Crystal; Case; Method; Remark; Result
a-InGaZnO4 (low density, 4.75 g/cc); "Ga atom (bonded to 4 O; 3.93 Å from the defect) at an O vacancy holding one H (charge +1; as H on metal; the missing O was bonded to 2 In and 1 Zn; nearest metals In at 2.1 Å, Zn at 2.5 Å, In at 2.6 Å, Zn at 2.9 Å and Zn at 3.7 Å)"; HSE06 on r2SCAN geometries; "such values missed their lab check; a learned potential made the glass"; quadrupole coupling C_Q of ⁷¹Ga 18.2 MHz
amorphous SiO2 with 4.1 OH per nm²; "reaction O-H* + Hf(NMe2)4 → O-Hf(NMe2)3* + HNMe2 (Hf(NMe2)4 = tetrakis(dimethylamido)hafnium) at a full inhibitor layer of CF3COOH (bound by CF3COOH + OH* → C2O2F3* + H2O; 3.4 per nm²), 1.45 nm² cell"; rev-vdW-DF2//r2SCAN+rVV10; "not checked against measurements; one patch of a glass that a learned potential made; the slab has a lower form"; "reaction energy (from the separated reactants to the adsorbed products) -0.44 eV; reaction energy (from the separated reactants to the separated products) -0.21 eV"